Calculated properties

ωB97M-V//r2SCAN+rVV10 predicts that tricarbonyl(trimethylenemethane)ruthenium adsorbed on a full inhibitor layer of (dimethylamino)dimethyl(octyl)silane (bound by SiMe2(nOct)(NMe2) + H* → SiC10H23* + C2H7N; 2.8 per nm²) on amorphous SiO2 surface bearing 4.1 OH groups per nm² (1.45 nm² periodic slab model) (remark: not checked against measurements; one patch of a glass that a learned potential made; the slab has a lower form) has a molecular adsorption energy (negative if bound) of -0.86 eV.
RPBE//r2SCAN+rVV10 predicts that the reaction C5H9O2* → C4H9* + CO2 at a full inhibitor layer of pivalic acid (bound by tBuCOOH → C5H9O2* + ½ H2; 3.9 per nm²) on bare TiN(100) (1.78 nm² cell) (remark: r2SCAN+rVV10 missed its lab check on layers' densities and losses; from a constrained structure, not a true saddle; its electronic state is in doubt; the path was followed in a higher electronic state; the saddle may be that of another motion) has an activation barrier of 2.07 eV.
transition-state theory on optB88-vdW//r2SCAN+rVV10 predicts that bis(ethylbenzene)molybdenum adsorbed on Cu (111), bare (1.48 nm² periodic slab model) (remark: not checked against measurements; a structure isn't fully relaxed; crowded by its periodic images; the adsorbed molecule is an ion) has a Arrhenius activation energy of molecular desorption (250 °C) of 1.49 eV, a log10 of the rate constant of molecular desorption in s⁻¹ (150 °C) of -0.2, a log10 of the rate constant of molecular desorption in s⁻¹ (250 °C) of 3.3, a log10 of the rate constant of molecular desorption in s⁻¹ (350 °C) of 5.6 and a log10 of the rate constant of molecular desorption in s⁻¹ (450 °C) of 7.2.
transition-state theory on HSE06-D3(BJ)//r2SCAN+rVV10 predicts that MoCl5 adsorbed on a full inhibitor layer of butanethiol (bound by BuSH + F* → C4H9S* + HF; 4.2 per nm²) on amorphous HfO2 surface with 6.7 F atoms per nm² (1.19 nm² periodic slab model) (remark: not checked against measurements; one patch of a glass that a learned potential made; the slab has a lower form; with estimated vibrations) has a Arrhenius activation energy of molecular desorption (400 °C) of 0.65 eV, a log10 of the rate constant of molecular desorption in s⁻¹ (250 °C) of 10.2, a log10 of the rate constant of molecular desorption in s⁻¹ (400 °C) of 11.7 and a log10 of the rate constant of molecular desorption in s⁻¹ (550 °C) of 12.5.
transition-state theory on optB88-vdW//r2SCAN+rVV10 predicts that the reaction WF6 → WF5* + F* at a full inhibitor layer of acetic acid (bound by AcOH → C2H3O2* + ½ H2; 7.4 per nm²) on W (110), bare (at a gas pressure of 10 Pa, in a 1.48 nm² simulation cell) (remark: not checked against measurements; from a constrained structure, not a true saddle; the inhibitors move aside, over an unknown barrier; the top may be a constrained point on the way into the layer; with estimated vibrations) has a log10 of the reverse rate constant in s⁻¹ (400 °C) of -2.5.
optB88-vdW//r2SCAN+rVV10 gives the reaction MoH2(PhEt)* + H2 → MoH3(PhEt·H)* on Si(100)-(2×1), with one H on each dimer atom, carrying the product of Mo(PhEt)2 → Mo(PhEt)* + PhEt (with further changes of bonds) (1.18 nm² periodic slab model) (remark: not checked against measurements; a lower path may exist; the precursor's own reaction is doubtful) an activation barrier (from the adsorbed state) of 1.65 eV and a transition-state energy (relative to the separated reactants) of 1.56 eV.
r2SCAN+rVV10 predicts that the reaction Ru(EtCp)2 → C14H17Ru* + H* (by C-H scission; Ru(EtCp)2 = bis(ethylcyclopentadienyl)ruthenium) at a full inhibitor layer of butyl(dimethylamino)dimethylsilane (bound by SiMe2(nBu)(NMe2) → SiC8H20N* + ½ H2; 1.9 per nm²) on bare Ru(0001) (1.57 nm² cell) (remark: an unconfirmed saddle; the inhibitors move aside, over an unknown barrier) has a Bader charge of the reacting Ru atom at the transition state of 0.12 e, a Bader charge of the reacting C atom at the transition state of -0.23 e and a Bader charge of the reacting H atom at the transition state of -0.04 e.
transition-state theory on r2SCAN+rVV10 predicts that the reaction O-[C4H11Si]* + MoO2Cl2 → O-MoOCl2(O[C4H11Si])* at a full inhibitor layer of butylsilane (bound by SiH3(nBu) + H* → SiC4H11* + H2; 2.7 per nm²), less one molecule per cell, on amorphous Al2O3 surface bearing 7.2 OH groups per nm² (at a gas pressure of 10 Pa, in a 1.11 nm² simulation cell) (remark: not checked against measurements; an unconfirmed saddle; one patch of a glass that a learned potential made; the product can fall back, so it assumes a further step that takes 1 s; the slab has a lower form; the top may be a constrained point on the way into the layer; with estimated vibrations) has a log10 of the net rate per site in s⁻¹, ignoring competing reactions (250 °C) of -3.9, a log10 of the net rate per site in s⁻¹, ignoring competing reactions (400 °C) of -6.2 and a log10 of the net rate per site in s⁻¹, ignoring competing reactions (550 °C) of -7.7.